- trigonal K2Na6RbSb3 in P-3m1: an optimally tuned hybrid with spin-orbit coupling calculated energy gap 1.81 eV
- orthorhombic O4RhV in Pnc2: r2SCAN meta-GGA calculated energy gap 0.24 eV
- monoclinic As2SSe2 in C2/m: G0W0 with spin-orbit coupling calculated energy gap 1.11 eV [measured: As2SSe2 (amorphous): optical gap = 1.62 eV (298 K, glass; edge at 15% transmission, 0.178 cm thick (absorption about 8 cm-1), optical transmission)]
- triclinic Al4Fe16Ge3O32 in P1: HSE06 hybrid DFT calculated energy gap 0.97 eV